DFT results

When H4PbNCl3 (R3) (under +1.12% shear between [1-100] and [0001]) is calculated with PBEsol, the lowest optical phonon at the zone centre (negative if imaginary) is 60.53 cm⁻¹, the mean electronic relative permittivity is 3.640 and the long-wavelength refractive index (mean over directions) is 1.908. When PbSrS2O8 (P-3m1) is calculated with r2SCAN, the lowest optical phonon at the zone centre (negative if imaginary) is -71.18 cm⁻¹.